crystal; space group; functional; static dielectric constant ε0
TiBr2 (titanium dibromide); P-3m1, No. 164; r2SCAN+U+rVV10 and HSE06; 5
FLa3N4Si; Pnma, No. 62; r2SCAN; 30
KO7Si2U; P4/mbm, No. 127; r2SCAN+U and HSE06; 9
BiMgF5; C2/c; r2SCAN; 12
O13P4Y2; C222_1, No. 20; r2SCAN; 7
Cr2O6U; P-31m, No. 162; r2SCAN+U and HSE06; 15
BiCrTeO6; P-31c; r2SCAN+U and HSE06; 22
BaF6Sn2; C2/c, No. 15; r2SCAN; 15
BaPt(BO3)2; R-3; r2SCAN; 9
Bi2SSe2; R3m, No. 160; r2SCAN and r2SCAN+rVV10; 58
SrSb2O6; P63/mcm; r2SCAN; 8
PrP3O9·3H2O; P-6, No. 174; r2SCAN; 6
MnIn2F6; P-1; r2SCAN+U and HSE06; 13
Ca3UO6 (tricalcium uranate); R-3, No. 148; r2SCAN; 10
monoclinic germanium arsenide; -; r2SCAN and r2SCAN+rVV10; 14
delafossite AgO2Rh; -; r2SCAN; 12